Calculated properties

hafnium substituting for indium near the interface of amorphous HfO₂ on amorphous In₂O₃ (1.6 Å into the amorphous In2O3 from interface 1, at a site bonded to 6 O) was studied in r²SCAN (remark: one site in one model; shallow levels aren't counted), where its q for E_VBM ≤ EF ≤ E_CBM in a-In₂O₃ equals 1 e.